Simulation summary

compound; space group; case; functional; remark; γ_surf [J/m²]
Zr₃Ti₃Cr₆Ge₅Si(11-21) surface; P-62m, #189; -; r2SCAN; -; 2.0
Fr4SnTe4; P-421c; (102) surface; r2SCAN+rVV10; -; 0.3
Sb₂TeSe₂(11-20) surface; R3m, #160; -; r2SCAN+rVV10; -; 0.5
ScNb₃Mn₄Be₄(1 0 1) surface; Pmm2, #25; -; r2SCAN; -; 2.1
ordered HfTe₀.₅Se₀.₅(11-22) surface; P-6m2, #187; -; r2SCAN; -; 1.4
TcAs4; P-1; (-122) surface; r2SCAN; perhaps lowered by a distortion; 0.8
full-Heusler Co₂FeSi(2 1 0) surface; -; -; r2SCAN; -; 2.7
Ag2ZnSn; P4/mmm; (102) surface; r2SCAN+rVV10; -; 0.8